## clean Cu(111), inhibitor layer of acetic acid (bound by AcOH → C2H3O2* + ½ H2), 1.48 nm² cell, 0.7 molecules per nm²
r2SCAN+rVV10 results
mean length of the O-Cu bonds to the surface: 1.96 Å
mean Bader charge of a molecule's largest adsorbed fragment: -0.65 e
change in the cell's dipole moment from the uninhibited surface (positive if its positive end points outward): 0.26 e Å

## amorphous In-Zn oxide (In:Zn = 5:1), O atom (neighbours In at 2.14 Å (which has 6 O), In at 2.20 Å (5 O), In at 2.21 Å (6 O), In at 2.23 Å (6 O); 3.87 Å from the defect) at interstitial H (charge -1; as H on metal; nearest metals In at 1.9 Å, In at 2.0 Å, In at 2.7 Å, In at 2.9 Å and In at 3.4 Å)
LAK on r2SCAN geometries results
remark: such values missed their lab check; a learned potential made the glass; usually not the lowest form at this charge; includes a lasting rearrangement of the glass
quadrupole coupling C_Q of ¹⁷O: -1.63 MHz
field-gradient asymmetry η: 0.75

## amorphous SiO2 with 4.1×10¹⁴ OH/cm², reaction Mo(CO)6 → Mo(CO)5* + CO at a full inhibitor layer of 1,2,4-triazole (bound by triazole + OH* → C2H2N3* + H2O; 3.4 per nm²), less one molecule per cell,, 1.45 nm² cell
r2SCAN+rVV10 results
remark: one patch of a glass that a learned potential made; the slab has a lower form
Bader charge of the reacting O atom at the transition state: -1.68 e
Bader charge of the reacting Mo atom at the transition state: 1.40 e
Bader charge of the reacting C atom at the transition state: 1.20 e

## ZrSiO4 in I41/amd, vacancy of Zr, charge -3, spin 1/2, about Cs symmetry
DD-PBE0 on HSE06 geometries results
remark: this charge is never the stable one; the state is in doubt
net spin on all the O atoms: 1.01 electrons
net spin on all the Si atoms: -0.01 electrons
net spin on all the Zr atoms: -0.01 electrons

## gas-phase dissociative ionization e⁻ + Si(CH2tBu)(OMe)3 → Si(CH2tBu)(OMe)2⁺ + OCH3 + 2 e⁻
B2GP-PLYP-D3(BJ)//ωB97X-D3(BJ) results
remark: not checked against measurements
thermochemical threshold energy at 0 K: 10.81 eV

## cleavage of the B–N bond by aqueous F⁻ in the B(OH)2-NHSiH3 cluster model of SiBN, 3 further explicit waters, etchant at 1 mol/L, associative path
ωB97M-V/SMD//B3LYP-D4 results
remark: this method missed its lab check
Gibbs energy of the fourth transition state relative to the separated reactants (B-N breaks, 25 °C): 67.3 kJ/mol
Gibbs energy of the product complex relative to the separated reactants (25 °C): 11.1 kJ/mol

## near-interfacial O_i defect in an a-SiO2/a-InGaZnO4 stack, 6.2 Å into the amorphous InGaZnO4 from interface 2, bonded to 1 In + 1 O + 1 Zn at charge +2, bonded to 2 Ga + 1 In + 1 Zn at charge -2
HSE06 hybrid DFT results
remark: one site in one model; a metastable level; includes a wider rearrangement of the stack; not converged with the cell's size; its depth differs with its charge; this method missed its lab check
transition level above valence band of amorphous InGaZnO4 (-1/-2): 1.44 eV
transition level below conduction band of amorphous InGaZnO4 (-1/-2): 1.18 eV
transition level above valence band of amorphous SiO2 (-1/-2): 2.62 eV
transition level below conduction band of amorphous SiO2 (-1/-2): 4.85 eV

## w-ZnO:Ca with Ca at 25% of cation sites, (0001) film at -1% biaxial strain, one quasi-random Zn36Ca12O48 cell
DFT-LDA results
remark: the same calculation in r2SCAN+rVV10 missed its lab check
optical permittivity perpendicular to c: 4.30
optical permittivity along c: 4.37

## tetragonal (P42/nmc) phase of Hf0.5Zr0.5O2 doped with Gd on 6.25% of cation sites, with 1.56% of the O sites vacant for charge compensation, clamped to the polar phase's (001) plane at -1% biaxial strain, in its own lowest orientation, one quasi-random Hf15Zr15Gd2O63 cell
r2SCAN meta-GGA results
remark: not checked against measurements; the tetragonal cell is distorted, and is tetragonal only on average
shortest edge of the pseudocubic cell: 5.020 Å
middle edge of the pseudocubic cell: 5.219 Å
longest edge of the pseudocubic cell: 5.231 Å

## unmodified anatase TiO2(101), etch step *Ti + *OH + HF(g) → *Ti-F + H2O(g) (HF turning OH into H2O; once the site has reacted with 1 HF), 1.16 nm² cell
RPBE//r2SCAN+rVV10 results
remark: not checked against measurements; other bonds change too
reaction energy (from the separated reactants to the separated products, at the best site found): -0.34 eV

## low-density non-crystalline InGaZnO4 (mass density 5.24 g/cm³), O atom (bonded to 4 In; 3.55 Å from the defect) at an O vacancy holding one H (charge -1; as H on metal; the missing O was bonded to 2 In and 1 Zn; nearest metals In at 1.6 Å, In at 1.8 Å, Zn at 2.2 Å, Zn at 2.6 Å and In at 3.4 Å)
LAK on r2SCAN geometries results
remark: such values missed their lab check; a learned potential made the glass; metals trap two of the electrons, and in HSE06 such forms are almost never as stable as charge +1
quadrupole coupling C_Q of ¹⁷O: 2.38 MHz

## fluorinated m-HfO2(-111), F areal density 18.3 × 10¹⁴ cm⁻², ligand transfer F* + BCl3 → Cl* + BFCl2, which hands Cl to a top Hf atom (originally bonded to 5 F and 3 O; already with 2 Cl in place of as many F; already 2.8 Å from its original site), 1.31 nm² cell
rev-vdW-DF2//r2SCAN+rVV10 results
remark: r2SCAN+rVV10 missed its lab check on barriers; a higher saddle may lie on the way; other bonds change too; the starting surface has a lower form; the surface is metastable, as it has a lower form
activation barrier (from the adsorbed state): 0.14 eV
overall barrier (largest rise from any state to a later one, desorption included): 0.85 eV

## single gas-phase pair of neutral Cl and Pd atoms, lowest electronic state found, head-on collision, by centre-of-mass energy
scalar-relativistic CCSD(T) results
remark: not checked against measurements
distance of closest approach (at 1000 eV): 0.562 Å
distance of closest approach (at 3000 eV): 0.3838 Å

## hydroxylated monoclinic ZrO2(-111) with 4.5 bridging OH nm⁻², reaction C4H9S* + H* → BuSH at a full inhibitor layer of butanethiol (bound by BuSH + OH* → C4H9S* + H2O; 3.0 per nm²), 1.33 nm² cell
rev-vdW-DF2//r2SCAN+rVV10 results
remark: r2SCAN+rVV10 missed its lab check on layers' densities and losses
activation barrier: 0.87 eV
reaction energy (to the adsorbed products): 0.84 eV
reaction energy (to the separated products): 1.76 eV
desorption energy of the gaseous product: 0.93 eV

## hydrogenated amorphous silicon carbonitride (SiCN:H) with 39% H (modelled as Si36N22C28H54), reaction Si-H + H2 → Si-H + H2 of one molecule with one Si-H bond, at one 1.48 Å bond picked as typical, with the attacked Si bonded to 1 H, 1 N and 2 C, and the leaving H to 1 Si
r2SCAN+rVV10 results
remark: the glass is a bond-switching model
zero-point correction to the energy of the molecule beside the bond before it reacts (relative to the free gas and the empty glass): 0.05 eV

## hexagonal tungsten monocarbide in #187
PBEsol + Boltzmann transport results
remark: the same calculation in r2SCAN missed its lab check
phonon-limited resistivity at 673 K (along a): 33.1 μΩ cm
phonon-limited resistivity at 673 K (along c): 33.9 μΩ cm
phonon-limited resistivity at 673 K (averaged over directions): 33.4 μΩ cm

## HF-induced splitting of Al(OH)2(H2O)-NHAl(OH)2(H2O) (AlN model cluster) at its Al–N bond with H3O⁺ as co-reactant under aqueous conditions, 3 further explicit waters, etchant at 1 mol/L, its parts already together, a path on which the metal first binds the new group
DLPNO-CCSD(T)/CBS//B3LYP-D4 plus ωB97M-V/SMD solvation results
remark: this method missed its lab check; the metal has fewer neighbors than in many solids, so may react far more easily than its film; the metal may hold too few waters; ωB97M-V's barriers on metals are below measured ones; forms with a further bridge, which can be much lower, were left out
Gibbs energy barrier at 25 °C (largest rise from the reactants or any minimum reached first): 76.5 kJ/mol
log10 of the Eyring rate per bond in s⁻¹ (25 °C, 1 mol/L of preassociated etchant): -0.6

## Y,Gd-codoped polar orthorhombic (Pca2_1) HfO2 with Y on 6.25% and Gd on 6.25% of the cation sites and compensating vacancies on 3.12% of the O sites, stress-free, one quasi-random Hf28Y2Gd2O62 cell
DFT-LDA results
remark: not checked against measurements
mean optical permittivity: 5.01

## dissociation of Co(cyclo[CCHCHCHCH])* into Co* and cyclo[CCHCHCHCH]* on the Al/Co-terminated CoAl(110) surface
r2SCAN+rVV10//rev-vdW-DF2 results
remark: the same calculation in rev-vdW-DF2 missed its lab check; the energy of spin polarization is rev-vdW-DF2's; the saddle has no imaginary mode on a rigid slab; may be too high, as its change with spin is borrowed; the slab's lower magnetic state isn't used
activation barrier from the adsorbed reactant: 1.12 eV

## an adatom of Ti on free-standing monolayer PdSe2 (pentagonal)
r2SCAN+rVV10 + SOC results
remark: an unsure charge correction; such values missed their lab check
transition level above valence band (-1/-2): 2.19 eV
transition level below conduction band (-1/-2): -0.58 eV
transition level relative to the vacuum level (-1/-2): -3.42 eV

## the reaction SiCl3N(C(CH3)(NCH(CH3)2))(CH(CH3)2)* → iPr-amd* + SiCl3* on Si-terminated NiSi2(111), iPr-amd: N,N'-diisopropylacetamidinate
harmonic transition-state theory on rev-vdW-DF2 results
remark: this method missed its lab check on barriers; a lower, chelated state may have been missed; the saddle is mainly another motion than the bond's breaking
log10 of the forward rate constant in s⁻¹ (200 °C): 2.9
log10 of the forward rate constant in s⁻¹ (300 °C): 4.3
log10 of the forward rate constant in s⁻¹ (400 °C): 5.2

## amorphous phase of In-Ga-Zn-O with 1:1:2 cation stoichiometry, O atom (bonded to 2 In and 2 Zn; 2.50 Å from the defect) at interstitial H (charge -1; as H on metal; nearest metals Zn at 1.8 Å, In at 1.9 Å, Zn at 2.9 Å, Ga at 3.0 Å and Zn at 3.2 Å)
LAK on r2SCAN geometries results
remark: such values missed their lab check; a learned potential made the glass; usually not the lowest form at this charge
quadrupole coupling C_Q of ¹⁷O: 2.77 MHz

## diamond cubic Si in Fd-3m, C on Si's site next to interstitial N, charge 0, spin 1/2, about C1 symmetry
DD-PBE0 on HSE06 geometries results
net spin on all the C atoms: 0.03 electrons
net spin on all the N atoms: 0.02 electrons
net spin on all the Si atoms: 0.95 electrons

## MnP-type WP in Pnma, r2SCAN structure, axes b < a < c
GGA-PBEsol results
ballistic conductance per area (across the (001) plane): 0.331 ×10¹⁵ S/m²
ballistic conductance per area (across the (100) plane): 0.533 ×10¹⁵ S/m²
ballistic conductance per area (across the (010) plane): 0.464 ×10¹⁵ S/m²
ballistic conductance per area (across the (110) plane): 0.488 ×10¹⁵ S/m²
ballistic conductance per area (across the (101) plane): 0.461 ×10¹⁵ S/m²
ballistic conductance per area (across the (011) plane): 0.450 ×10¹⁵ S/m²